DFT results

Pr2O2S [P-3m1] by LDA+U → D(E) averaged from about 0.2 eV below to about 0.2 eV above EF 1.675 states/eV per atom, degree of spin polarisation around EF 100 %, largest single-site spin moment (m_max) 1.916 Bohr magnetons
Nb2IrAl3, (10-10) slab, thickness ≈ 9 Å, indices referred to the ordered cell, Co substituted for the outermost Al by HSE06 → D(E) averaged from about 0.2 eV below to about 0.2 eV above EF 0.306 states/eV per atom, degree of spin polarisation around EF -6.70 %, largest single-site spin moment (m_max) 2.236 Bohr magnetons
Hf3Zr2C2N3 [I4mm], (110) surface, 4.6 Å film by r2SCAN → D(E) averaged from about 0.2 eV below to about 0.2 eV above EF 0.397 states/eV per atom
URh2Ge2 [P4/nmm] by rev-vdW-DF2 (remark: not the ground state) → D(E) averaged from about 0.2 eV below to about 0.2 eV above EF 1.806 states/eV per atom, degree of spin polarisation around EF 62.14 %, largest single-site spin moment (m_max) 1.909 Bohr magnetons
CoPdAu2Sn4 [C2/m] by PBEsol → D(E) averaged from about 0.2 eV below to about 0.2 eV above EF 0.505 states/eV per atom, Hill shear modulus 35.83 GPa, VRH Young's modulus 97.33 GPa, Poisson's ratio from the Hill-averaged bulk and shear moduli 0.358, longitudinal wave velocity of the polycrystalline aggregate 3.881 km/s, isotropic aggregate VS 1.823 km/s
rhombohedral CaCu2Si [R-3m], (11-20) surface, 6.1 Å slab by MS0 → D(E) averaged from about 0.2 eV below to about 0.2 eV above EF 0.392 states/eV per atom
Ir2Cu3Al3 [P3m1] by LDA → D(E) averaged from about 0.2 eV below to about 0.2 eV above EF 0.325 states/eV per atom
orthorhombic ScNiGa2 [Cmcm] by BEEF-vdW → D(E) averaged from about 0.2 eV below to about 0.2 eV above EF 0.406 states/eV per atom